* amine-functionalized monoclinic HfO$_{2}$(001) (3.8 bridging NH$_{2}$ per nm², 3.8 bridging OH per nm²), band of the symmetric Hf-N stretch of NH bonded to two Hf and Mo (mixed with the antisymmetric Hf-O stretch of O bonded to two Hf and Mo; one mode per cell) at the reacting site after the step N-H* + MoO2Cl2 → N-MoO2Cl* + HCl, cell area 1.1 nm²: DFT-PBEsol (remark: such values missed their lab check in r2SCAN+rVV10; the product may have lower forms; less sure, as it couples to atoms that were held) harmonic wavenumber 483 cm-1
* Ge-I, Si$_{\mathrm{Ge}}$-N$_{\mathrm{Ge}}$ complex, at the measured lattice, charge -1, Cs symmetry, local vibrational mode: the 4th highest of 5: DFT-r2SCAN isotope shift of the harmonic wavenumber (³⁰Si in place of ²⁸Si at the defect's Si) -6.2 cm-1, isotope shift of the harmonic wavenumber (¹⁵N in place of ¹⁴N at the defect's N) -1.8 cm-1
* RuCl₄* on Al-terminated RuAl(100) precovered with 14.9 Al*/nm², A = 1.07 nm²: RPBE//rev-vdW-DF2 (remark: the same calculation in rev-vdW-DF2 missed its lab check on clean surfaces; an adsorbed state may be short-lived; the layer is metastable) adsorption energy (negative if bound) -4.36 eV, change in adsorption energy from the clean surface (positive if weaker) 1.14 eV
* cyclo-C(CH$_{2}$)CHCHCHCH/HfN(100) (Hf/N termination): rev-vdW-DF2 zero-point energy change on adsorption -0.04 eV, net Bader charge on the adsorbate -1.20 e, work function change on adsorption (one adsorbate per 1.03 nm²) 0.45 eV, highest harmonic wavenumber of the adsorbate 3107 cm-1
* monoclinic HfO$_{2}$ (space group P21/c) in which lanthanum substitutes for 12.5% of the cations, filling one by one consecutive cation layers normal to b of the polar phase, and 3.12% of the oxygen sites are left empty to compensate, no external stress, supercell composition Hf$_{28}$La$_{4}$O$_{62}$: r²SCAN+rVV10 mean Born effective charge of La 4.26 e, mean Born effective charge of Hf 5.11 e, mean Born effective charge of O -2.58 e
* amorphous In-Ga-O with In:Ga = 2:1, In atom (neighbours O at 2.12, 2.17, 2.20, 2.23 and 2.48 Å; H at 1.83 Å; nearest metal In at 3.23 Å; 1.83 Å from the defect) at interstitial H (charge -1; as H on metal; nearest metals In at 1.8 Å, In at 2.0 Å, In at 3.0 Å, In at 3.4 Å and Ga at 3.5 Å): LAK on r²SCAN geometries (remark: such values missed their lab check, which had only other elements; a learned potential made the glass; usually not the lowest form at this charge; includes a lasting rearrangement of the glass) quadrupole coupling C_Q of ¹¹⁵In 217 MHz, field-gradient asymmetry η 0.82
* ZrHfO$_{4}$ (space group Pc), Fe$_{\mathrm{Hf}}$, polar orthorhombic phase, Hf and Zr in alternate (001) planes, charge +1, spin 5/2, about C1 symmetry, nucleus: Zr with 7 O at 2.03 to 2.25 Å, 3.31 Å from the atom with the most spin: DD-PBE0 on HSE06 geometries (remark: hardly checked against measurements for such a metal; a lower, rearranged state exists; the isotropic part lacks core polarization) axial ⁹¹Zr hyperfine coupling b (A∥ = a + 2b) -0.36 MHz
* reaction Ti(N(CH3)2)2Cl2* → Ti(CH3NCH2)(N(CH3)2)Cl2* + H* on Al-terminated γ-TiAl(110) precovered with 3.7 N(CH3)2 per nm², surface cell area 1.37 nm²: RPBE//rev-vdW-DF2 (remark: may include the slab's own magnetism; the program warned about an electronic state; no saddle was found on the path; it binds differently on the clean surface) energy of the proposed path's top less that on the clean surface, both relative to the gas 1.14 eV
* bixbyite In2O3 (space group Ia-3), Hf on In's site next to interstitial O, charge 0, spin 1/2, on the In site with 6 O at a mean 2.19 Å, about C1 symmetry, nucleus: O with 3 In at 2.11 to 2.23 Å and 1 Hf at 2.16 Å, 2.49 Å from the atom with the most spin: DFT-HSE06 (remark: this charge is never the stable one) net p spin on the atom (in its PAW sphere) 0.021 electrons
* bare W(110), reaction Si2H6 → SiH3* + SiH3* (dissociative adsorption), 1.13 nm² cell: rev-vdW-DF2//r²SCAN+rVV10 (remark: not checked against measurements) reaction energy (from the separated reactants to the product) -4.88 eV
* dissociation of adsorbed CH$_{2}$NCH into adsorbed CHNCH and H on Pt(111): r²SCAN+rVV10//rev-vdW-DF2 (remark: the same calculation in rev-vdW-DF2 missed its lab check) activation barrier from the adsorbed reactant 0.81 eV
* NbCl$_{5}$ adsorbed on the Si-terminated NbSi$_{2}$(10$\bar{1}$2) surface pre-covered by 7.8 Cl nm⁻², surface cell area 1.53 nm²: rev-vdW-DF2 (remark: this method missed its lab check on clean surfaces; the surface itself rearranges; it may split as it lands; the layer has a lower arrangement that the search missed; the clean surface was searched harder than the layer; it binds differently on the clean surface) change in adsorption energy from the clean surface (positive if weaker) 2.14 eV
* short-circuited TaN(111)/Hf$_{0.5}$Zr$_{0.5}$O$_{2}$(001)/TaN(111) capacitor with a polar Pca2_1 film and Ta-terminated electrodes, cation-ordered alloy, 8 cation planes thick, rocksalt TaN coherently strained to the film, sharp interfaces, no domain walls, P with respect to cubic fluorite, hydrogen excess of 1/2 per outermost cation at the upper interface, P toward that interface: TASK on r²SCAN+rVV10 geometries (remark: not checked against measurements; an electrode reconstructed; an electrode reconstructed in the reference capacitor) shift of the top interface's electron barrier from the stoichiometric interface's -1.14 eV
* fluorine interstitial in the subsurface region of NiAl(100) (Al-terminated), F coverage 10.6 atoms/nm² (7 per cell), most weakly bound atom at its most stable site 2.15–4.3 Å below the surface, the rest staying adsorbed: rev-vdW-DF2 largest displacement of a host atom (in the cell, from all its F atoms together) 1.05 Å, strain energy of the host lattice (in the cell, from all its F atoms together) 2.82 eV
* cyclo[CH(CH$_{3}$)CH$_{2}$CH$_{2}$CH$_{2}$CH$_{2}$]* → cyclo[C(CH$_{3}$)CH$_{2}$CH$_{2}$CH$_{2}$CH$_{2}$]* + H* on Ir(100): optB88-vdW//rev-vdW-DF2 (remark: not checked against measurements) reaction energy (each species adsorbed separately) -0.15 eV
* isolated slab with 6 metal-atom layers built from bulk P42/nmc ZrO$_{2}$ in the (101) orientation, indexed on a 3.6 × 3.6 × 5.2 Å cell, with 2 H2O taken up on each face, doped with 1 Ge for Zr per 45 Å² cell, dopants in the second cation layer: r²SCAN+rVV10 (remark: not checked against measurements; sensitive to the arrangement of H) change on doping in the vacuum-level step (face near the dopants minus far face) 0.25 eV
* β-Si3N4(0001) with 6.0 NH2 and 6.0 NH per nm², reaction N-AlMe(NH2)* + NH3 → N-Al(NH2)2* + CH4 (co-reactant's ligand exchange; following N-H* + AlMe3 → N-AlMe2* + CH4 and then N-AlMe2* + NH3 → N-AlMe(NH2)* + CH4; the grafted Al is bonded to one N and two NH2 of the surface), 1.50 nm² cell: RPBE//r²SCAN+rVV10 (remark: r2SCAN+rVV10 missed its lab check on barriers) activation barrier (from the adsorbed state) 1.61 eV, transition-state energy (relative to the separated reactants) 1.47 eV, reverse barrier (largest rise from a minimum to a saddle) 2.67 eV
* amorphous In-Zn-O with In:Zn = 1:3, Zn atom (bonded to 5 O at 2.01 to 2.31 Å), quenched structure 7, no defects: HSE06 on r²SCAN geometries (remark: such values missed their lab check; a learned potential made the glass) quadrupole coupling C_Q of ⁶⁷Zn 11.6 MHz
* an adlayer of NO on Al-terminated Ni2Al3(10-11), 1.21 nm² cell: rev-vdW-DF2 work function (0.8 per nm²) 4.07 eV, mean Bader charge per adsorbate (0.8 per nm²) -2.53 e, work function (4.1 per nm²) 5.11 eV, mean Bader charge per adsorbate (4.1 per nm²) -2.50 e, work function (9.1 per nm²) 5.57 eV, mean Bader charge per adsorbate (9.1 per nm²) -2.46 e
* GaF$_{3}$(01$\bar{1}$2), fivefold site, reaction Ga* + 3 F* + 2 THF(g) → Ga vacancy + GaF3(THF)2(g) at a top Ga atom (originally bonded to 5 F), 2.01 nm² surface cell: r²SCAN+rVV10 (remark: not checked against measurements) overall reaction energy per atom removed 2.36 eV
* amorphous InGaZnO_x (In/Ga/Zn molar ratio 2/1/2), In atom (bonded to 5 O; 2.91 Å from the defect) at an O vacancy (charge 0; the missing O was bonded to 1 In, 1 Ga and 1 Zn; nearest metals Ga at 1.7 Å, Zn at 1.8 Å, Zn at 2.6 Å, In at 2.9 Å and Ga at 3.7 Å): DFT-r2SCAN (remark: not checked against measurements; a learned potential made the glass; with the core hole its sign may differ) initial-state In 1s binding-energy shift (relative to its element's mean in the defect-free film) 0.48 eV, initial-state In 1s binding-energy shift (relative to the same atom without the defect) 0.03 eV
* hydroxylated α-Al2O3(0001), with 15.3 bridging OH per nm², band of the Hf-O stretch of O bonded to two Al and Hf (mixed with the Al-O stretch of O bonded to two Al and Hf; one mode per cell) at the reacting site after the step O-H* + HfCl4 → O-HfCl3* + HCl, 1.4 nm² cell: rev-vdW-DF2 (remark: such values missed their lab check in r2SCAN+rVV10; the product may have lower forms) harmonic wavenumber 738 cm-1
* h-BN, Al$_{\mathrm{B}}$, spin-polarized, total moment 0 μB at charge state 0 and 1 μB at charge state -1: DFT-HSE06 (remark: one charge is never the lowest (negative U); such energies were too low in their lab check) vertical photoionization energy (electron release from charge -1) 2.26 eV, vertical emission energy if radiative (hole capture at charge -1) 3.28 eV
* wurtzite AlN (space group P6$_{3}$mc), Zr$_{\mathrm{Al}}$-Mg$_{\mathrm{Al}}$ complex, charge 0, atom: Zr with 5 N at 1.99 to 2.90 Å, part of the defect: r²SCAN ΔSCF (remark: such values missed their lab check, which had only other elements) core-level Zr 3d binding-energy shift (relative to Zr on Al's site at charge +1) -0.64 eV, initial-state part of the Zr 3d shift (relative to Zr on Al's site at charge +1) -0.63 eV, final-state (screening) part of the Zr 3d shift (relative to Zr on Al's site at charge +1) -0.01 eV